First-principles data

compound	symmetry	case	theory	remark	result
Co2HfSi2	I4/mmm	Pt atom occupying a Co lattice site, 1 out of 10	SevenNet-0 (machine-learned potential)	-	substitution energy E_sub -0.1 eV
Nb4VGa3	I4/mcm	(101) surface plane, 4.4 Å thin film	DFT-r2SCAN	-	electronic DOS in a window of about ±0.2 eV centered on the Fermi energy 0.716 states/eV per atom
Fe8Al	I4/mmm	-	MS-PBEl	-	electronic DOS in a window of about ±0.4 eV centered on the Fermi energy 0.822 states/eV per atom; spin polarization P close to the Fermi level -31.13 %; largest local spin magnetic moment μ_spin 2.511 μ_B
Ba6Ni5O15	R32	Pd atom occupying a Ni lattice site (site 2 of 3), 1 out of 5	optB88-vdW	-	net spin magnetization integrated over the cell 2 μ_B; largest local spin magnetic moment μ_spin 1.480 μ_B
Zn3Ga3Al	R-3	-	DFT-PBEsol	-	electronic DOS in a window of about ±0.4 eV centered on the Fermi energy 0.292 states/eV per atom
IrSn2Pb2	Pnc2	-	rev-vdW-DF2	doubtful: it includes the strain energy of another functional's geometry	energy relative to the composition-weighted average of IrSn4 and IrPb4 in their P4/nbm forms 12.20 meV atom⁻¹
Sr4Ti2MoRuO12	I4/mmm	-	DFT-HSE06	-	elastic Debye temperature θD 613.3 K
stannite-type Ag2ZnSnS4	-	Pt atom occupying a Sn lattice site, 1 out of 4	DFT-r2SCAN	doubtful	substitution energy E_sub 2.4 eV
TiPdNiAl	F-43m	neutral Ni vacancy, 32-atom cell, from the pure elements	DFT-PBEsol	-	ΔEf 1.3 eV
AlPS4	C2/m	-	r2SCAN+D4	-	CBM effective mass 0.61 m_0
InAlNSb	P3m1	-	TM	doubtful: it includes the strain energy of another functional's geometry	formation energy 0.0 eV atom⁻¹
RhPt2Bi4	C2/m	(001) surface plane, 18.2 Å thin film	vdW-DF2	-	electronic DOS in a window of about ±0.2 eV centered on the Fermi energy 0.537 states/eV per atom
ZrPt2Si2	P4/nmm	(100) surface plane, 7.8 Å thin film	DFT-r2SCAN	-	⟨dNN⟩ 2.455 Å; vertical distance between the film's topmost and bottommost nuclei 6.186 Å; shortest interatomic distance d_min 2.327 Å
In4Al3Sb7	Cm	neutral O in an interstitial position, vs. pure elements, 42 atoms/cell	r2SCAN+rVV10	doubtful: it includes the strain energy of another functional's geometry	ΔEf -2.2 eV
Cr2FeGaN	P4/mmm	neutral Fe antisite on the Ga site, 30 atoms per supercell	DFT-HSE06	doubtful: the result may owe much to the strain of another method's geometry	electronic DOS in a window of about ±0.4 eV centered on the Fermi energy 0.246 states/eV per atom; spin polarization P close to the Fermi level -19.42 %
BeHgPb2S4	P-42m	-	DFT-HSE06	-	median optical transition energy E_med 4.861 eV
Ca4IrZn	C2/c	(001) surface plane, 5.5 Å thin film	DFT-r2SCAN	doubtful: it includes the strain energy of another functional's geometry	specific surface energy 0.4 J m⁻²
Mg2ZnS2Se	Cmc21	Cu atom occupying a Zn lattice site, 1 out of 8	HISS	-	calculated widest band gap in the vicinity of the Fermi level 2.416 eV; calculated energy gap between occupied and unoccupied states 1.850 eV; net spin magnetization integrated over the cell 1 μ_B; largest local spin magnetic moment μ_spin 0.560 μ_B
Mo2CrPtN	P4/mmm	-	r2SCAN+rVV10	doubtful	electronic DOS in a window of about ±0.4 eV centered on the Fermi energy 0.725 states/eV per atom; spin polarization P close to the Fermi level -0.29 %; largest local spin magnetic moment μ_spin 2.153 μ_B
La2W2O9	P-1	Ag substituting for W (5-fold site), 1 in 4	optB86b-vdW	doubtful	calculated widest band gap in the vicinity of the Fermi level 1.300 eV
ScHf3Al8	P3m1	neutral Al vacancy (site 2 of 4), 36-atom cell	TM	-	electronic DOS in a window of about ±0.4 eV centered on the Fermi energy 0.528 states/eV per atom
TiNb2V	F-43m	(110) surface plane, 9.0 Å thin film	AM05	doubtful: it includes the strain energy of another functional's geometry	specific surface energy 2.4 J m⁻²
Sc3MnNi2	P4/mmm	-	DFT-PBEsol	-	electronic DOS in a window of about ±0.2 eV centered on the Fermi energy 0.898 states/eV per atom; spin polarization P close to the Fermi level -40.53 %; Hill shear modulus 49.29 GPa; E_Hill 127.7 GPa; second-order elastic constant C11 171.0 GPa; second-order elastic constant C12 75.11 GPa
SrAu3	R-3m	-	DFT-PBEsol	-	cell volume per atom 23 Å3/atom